Simulation summary

decomposition of surface-bound MoO2Br2 to surface-bound MoOBr2 and O on Mo(110) with 5.3 coadsorbed H atoms per nm², 1.12 nm² surface supercell / RPBE//rev-vdW-DF2 (remark: the barrier may be too high, as the path starts above the reactants' lowest state) / energy of the transition state relative to the gas-phase reactant: -2.60 eV / energy of the transition state less that on the clean surface, both relative to the gas: 0.37 eV
reaction Ru(cymene)(chd)* → Ru(cyclo[C(CH(CH3)2)CHCHC(CH2)CHCH])(chd)* + H* on Ru(0001) precovered with 3.8 NH per nm², 1.59 nm² cell, chd: 1,3-cyclohexadiene, cymene: p-cymene / r²SCAN+rVV10//rev-vdW-DF2 (remark: the same calculation in rev-vdW-DF2 missed its lab check on clean surfaces' barriers; any barrier to entering the layer is left out) / energy of the transition state relative to the gas-phase reactant: -1.13 eV